Calculated properties

1. Ag2CaLa (Fm-3m), using the CaMg2La cell parameters: MN12-L DOS within ~0.2 eV of EF 0.910 states/eV per atom, Fermi-surface average of vF 3.914 10⁵ m/s
2. L12 AlPt3, -1.5% [111] uniaxial strain: DFT (PBEsol) DOS within ~0.2 eV of EF 0.647 states/eV per atom, Fermi-surface average of vF 3.886 10⁵ m/s, strain energy 3.496 meV/atom, uniaxial stress (tension positive) -5.183 GPa